Computed values

| compound | symmetry | system | method | result |
|---|---|---|---|---|
| tetragonal LiBGeS$_4$ | I$\bar{4}$ | I$\bar{4}$ configuration, 78% heteroatomic pairs | MS1 | calculated E$_{gap}$ 2.08 eV |
| Ba4Co | Pm-3m | - | LDA | density of states within about 0.2 eV of the Fermi energy 1.634 states/eV per atom; polycrystalline shear modulus in the Voigt-Reuss-Hill approximation 7.77 GPa; Young's modulus (Voigt–Reuss–Hill average) 21.04 GPa; elastic stiffness c11 28.26 GPa; elastic stiffness c12 21.76 GPa; elastic stiffness c44 13.74 GPa |
| monoclinic Mg$_2$Zn$_4$Se$_5$Te | Cm | under biaxial strain of +2% in the (100) plane | r2SCAN | hole effective mass (harmonic mean over directions) 0.385 mₑ; strain-induced change in total energy 6.394 meV/atom; mean in-plane stress σ$_∥$ (positive = tensile) 2.065 GPa |
| tetragonal Pt$_5$Sn$_2$ | P4/mmm | +1% [110] uniaxial strain | r2SCAN | density of states within about 0.2 eV of the Fermi energy 0.197 states/eV per atom; strain-induced change in total energy 1.096 meV/atom; uniaxial stress (tension positive) 1.815 GPa |